Computed values

## BrHIY (R3m), Vac_H×, supercell size: 28 atoms
HSE06+D3(BJ) results
theoretical largest Eg near the Fermi energy: 2.211 eV
theoretical E_LUMO − E_HOMO: 1.259 eV
net magnetic moment of the simulation cell (spin only): 1 μ_B
largest on-site spin moment: 0.167 μ_B

## TiPt3S3Se5 (Cm), neutral S-on-Se antisite (site 2 of 5), 24-atom cell
B1WC results
theoretical largest Eg near the Fermi energy: 0.772 eV
theoretical E_LUMO − E_HOMO: 0.772 eV